[r2SCAN with HSE06 band edges] monoclinic Al7ScN8 (#8), P replacing N (P_N), ordered alloy structure, 2a position with 4 bonds to Al averaging 1.94 Å in the host, growth conditions minimizing the defect formation energy, μ − μ(element) = -2.08 eV for P and -3.05 eV for N (remark: an unsure finite-size correction; the host itself is unstable; the chemical potentials are unsure; not checked against measurements): formation energy E_f of the defect with charge +6 for a Fermi level at the top of the valence band = -2.29 eV
[HSE06] InGaZnO4 (P2/m), vacancy of In, with its cations ordered, in its lowest form at each charge (remark: the supercell may bias an open shell's anisotropy; not checked against measurements): hydrostatic strain-induced shift in formation energy for charge state q = -2 at ΔV/V = -1.5%, with EF at the valence band maximum = 29 meV, hydrostatic strain-induced shift in formation energy for charge state q = -2 at ΔV/V = +1.5%, with EF at the valence band maximum = -39 meV, formation energy at +2% (001) biaxial strain relative to the unstrained crystal, charge state -2, Fermi level at the valence band maximum = -136 meV, formation energy change ΔE_form at the VBM for defect charge -2 (uniaxial stress ∥ [100], -1% strain) = -15 meV, formation energy change ΔE_form at the VBM for defect charge -2 (uniaxial stress ∥ [100], +1% strain) = 3 meV
[PBEsol on r2SCAN+rVV10 geometries] perovskite CaHfO3, (001) film at 0% biaxial strain, space group Pnma, pseudocubic axes a ≤ b (remark: not checked against measurements; functionals give different space groups): mean Born effective charge Z*aa of Ca = 2.45 e, ⟨Z*bb⟩ of Ca = 2.36 e, mean Ca Born charge Z* parallel to the c axis = 2.45 e, mean Born effective charge Z*aa of Hf = 5.63 e, ⟨Z*bb⟩ of Hf = 5.55 e, mean Hf Born charge Z* parallel to the c axis = 5.63 e
[HSE06 ΔSCF on r2SCAN geometries] β-Si3N4 (P63/m), C on N's site next to C on Si's site, charge -3, on the N site with 3 Si at 1.73 to 1.74 Å, atom: C with 1 C at 1.37 Å, 1 N at 1.46 Å and 1 Si at 1.97 Å, part of the defect (remark: such values missed their lab check): C 1s core-level binding energy shift relative to substitutional C on the Si site in charge state 0 = -6.27 eV
[PBEsol ΔSCF on r2SCAN+rVV10 geometries] bare monoclinic HfO2(-111), F atom (bonded to Hf of the surface) of reacted XeF2 (split into Xe (on Hf) and 2 × F (on Hf)), coverage 0.76 per nm² (remark: its lab check passed, but had no case like this; other products may be lower): EB(F 1s) (adsorbate-free surface E_vac = 0, calibrated to one experimental line) = 689.00 eV
[ωB97M-V//ωB97X-D3(BJ)] the gas-phase dissociative ionization e⁻ + Nb(O)H → NbO⁺ + H + 2 e⁻ (remark: not checked against measurements): minimum energy thermochemically required for the reaction at 0 K = 9.76 eV
[HISS + transition-state theory with a kT/h prefactor] O vacancy near the monoclinic-HfO2(001)/amorphous-SiO2 interface, 2.2 Å into the amorphous SiO2 from interface 1, total charge +1, reaction: among the atoms of Si-H-Si, a step that breaks Hf-O, Hf-O, Si-O, Si-O and Si-H and forms Si-Si and O-H (remark: one path at one site in one model; a more direct path may be much lower; may include a change elsewhere in the stack; the products have a lower arrangement; not checked against measurements): log10 of the ZPE-corrected reverse rate constant in s⁻¹ at 125 °C = -3.0, log10 of the ZPE-corrected reverse rate constant in s⁻¹ at 400 °C = 3.7
[PBEsol] zinc-blende SiGe, Zr_i diffusion, an ordered alloy, path: the lowest for long-range travel, charge 0 (remark: not checked against measurements): lowest eigenvalue of the saddle-point elastic dipole tensor relative to the orientation-averaged ground state (positive for lattice expansion) = -2.5 eV, middle eigenvalue of ΔP = P_saddle − ⟨P_ground state⟩, with ⟨ ⟩ the average over orientations (positive for lattice expansion) = 5.4 eV, largest eigenvalue of ΔPij = Pij(saddle) − ⟨Pij(ground state)⟩ averaged over orientations (positive for lattice expansion) = 14.2 eV
[rev-vdW-DF2//r2SCAN+rVV10] GaN (10-10) surface, otherwise clean, reaction Ga(CH3)2* + H* → GaCH3* + CH4(g) (elimination from an adsorbed fragment; the group's CH3 leaves with the other site's H) at two bonded surface atoms (Ga-H and N-Ga(CH3)2), 1.32 nm² supercell (remark: not checked against measurements): forward reaction barrier, Ea,fwd = 2.14 eV, energy barrier of the reverse surface reaction, from adsorbed products = 1.68 eV
[rev-vdW-DF2] splitting of chemisorbed SiHF3 into adsorbed SiF3 and a hydrogen adatom on Si-terminated WSi2(112) with the tetragonal structure (remark: this method missed its lab check): Ea from the adsorbed reactant = 0.59 eV, apparent activation barrier, referenced to the gas-phase reactant = 0.36 eV
[rev-vdW-DF2 on r2SCAN+rVV10 geometries] one Au atom on free-standing pristine monolayer InSe (remark: the same calculation in r2SCAN+rVV10 missed its lab check): maximum binding energy over all sites, relative to the free atom (positive = bound) = 1.98 eV
[r2SCAN] cubic carbon (#227), B_C at the extrinsic Frank partial, Burgers vector 1/3⟨111⟩, line along ⟨110⟩, fault plane (111), core structure: 5/7 ring, with every atom fourfold, one defect per 10.1 Å of line (remark: not checked against measurements): 0/-1 charge-state transition energy at the dislocation core, referenced to the bulk valence band edge = 0.34 eV